DFT results

Compound; Symmetry; Functional; Result
C13H7Cl3O2; P-1; r2SCAN+rVV10 shifted to the HSE06 gap; "real part of the refractive index at 589 nm with the electric field 37° off the a axis 1.72; index of refraction at 589 nm along a principal axis tilted 42° from b 1.78; refractive index at 45° from [001] at a wavelength of 589 nm 2.05"
Cs2BeO2; P21/c; r2SCAN shifted to the HSE06 gap; "real part of the refractive index at 589 nm with the electric field 12° off the a axis 1.74; refractive index nb at 589 nm 1.75; refractive index at 54° from [001] at a wavelength of 589 nm 1.81"
monoclinic ClH2O2Y; P21/m; r2SCAN+rVV10 shifted to the HSE06 gap; "n(589 nm) nearly ⊥ bc 1.79; refractive index nb at 589 nm 1.84; refractive index at 6° from [001] at a wavelength of 589 nm 1.85"
CsBiBeS3; P21/m; r2SCAN shifted to the HSE06 gap + spin-orbit coupling; "real part of the refractive index at 589 nm with the electric field 10° off the a axis 2.49; refractive index at 30° from [001] at a wavelength of 589 nm 3.04; refractive index nb at 589 nm 3.09"
triclinic F7O5V4; P1; r2SCAN+U shifted to the HSE06 gap; "refractive index at 42° from [001] at a wavelength of 589 nm 1.97; real part of the refractive index at 589 nm with the electric field 38° off the a axis 2.09; index of refraction at 589 nm along a principal axis tilted 39° from b 2.43"
monoclinic CaGeO5Pd; C2/c; r2SCAN shifted to the HSE06 gap; "index of refraction along c at a wavelength of 589 nm 2.62; index of refraction for 589 nm light polarized perpendicular to the bc-plane 2.97; refractive index nb at 589 nm 3.00"
triclinic C7H9N3O4; P-1; r2SCAN+rVV10 shifted to the HSE06 gap; "real part of the refractive index at 589 nm with the electric field 24° off the a axis 1.53; index of refraction at 589 nm along a principal axis tilted 27° from b 1.91; refractive index at 17° from [001] at a wavelength of 589 nm 2.47"
monoclinic C18H13BrN2O2; Pc; r2SCAN+rVV10 shifted to the HSE06 gap; "refractive index at 40° from [001] at a wavelength of 589 nm 1.81; refractive index nb at 589 nm 1.96; real part of the refractive index at 589 nm with the electric field 44° off the a axis 2.49"
rhombohedral potassium cerium actinium oxide K3CeAc3O8; R-3m; r2SCAN shifted to the HSE06 gap + spin-orbit coupling; "no(589 nm) 1.86; index of refraction along c at a wavelength of 589 nm 1.73"
triclinic CuEr2Ge4O12; P-1; r2SCAN shifted to the HSE06 gap; "index of refraction at 589 nm along a principal axis tilted 32° from b 1.71; refractive index at 23° from [001] at a wavelength of 589 nm 1.77; real part of the refractive index at 589 nm with the electric field 50° off the a axis 1.78"
Rb3Sc3ZrSe8; R-3m; r2SCAN+rVV10 shifted to the HSE06 gap; "no(589 nm) 3.00; index of refraction along c at a wavelength of 589 nm 2.48"
monoclinic AsIrTe; P21/c; r2SCAN shifted to the HSE06 gap; "refractive index at 46° from [001] at a wavelength of 589 nm 4.91; refractive index nb at 589 nm 5.26; real part of the refractive index at 589 nm with the electric field 32° off the a axis 5.55"